Calculations on SrCaPt3Zn (space group R3m) with revTPSS (remark: doubtful: it includes the strain energy of another functional's geometry) yield a mixing energy relative to Ca2Pt3Zn and Sr2Pt3Zn in the R-3m structure of 7.240 meV atom⁻¹.
With rev-vdW-DF2, we obtain for AgBa2 (space group I4/mmm, no. 139) a θ_D from the mean sound velocity of 133.4 K.
Calculations on NbSiAs (space group P4/nmm, no. 129) (fixed NbSiSb cell) with DFT-HSE06 yield an electronic density of states near the Fermi level (within about 0.2 eV) of 0.212 states/eV per atom.
With DFT-r2SCAN, we obtain for BiCdSr2Sb (space group Cmc21, no. 36) an average volume per atom of 35 Å3/atom.